Computed values

crystal & case & method & remark & ⁷¹Ga quadrupolar coupling constant C_Q [MHz] \\
\hline
gallium zinc oxide (amorphous, 5 Ga per 1 Zn) & Ga atom (bonded to 5 O; 2.84 Å from the defect) at interstitial H (charge -1; as a hydroxyl; nearest metals Ga at 2.5 Å, Ga at 2.8 Å, Ga at 2.8 Å, Ga at 2.8 Å and Zn at 3.2 Å) & LAK on r2SCAN geometries & such values missed their lab check; a learned potential made the glass; metals trap two of the electrons & 7.3 \\